First-principles data

crystal, space group, system, theory, remark, energy relative to the C2/m order with 50% unlike pairs [meV/atom]
Ta2Nb4C3, C2/m, C2/m order with 44% unlike pairs, r2SCAN meta-GGA, doubtful: it includes the strain energy of another functional's geometry, -0.102